DFT results

cubic WAl12 intermetallic (Im-3), substitutional Li impurity at the Al site (Li_Al), sublattice concentration 1/48 / r²SCAN / lattice parameter a: 7.543 Å / average distance from the impurity site to the 11 nearest atoms: 2.820 Å / volume change per atom: 0.162 %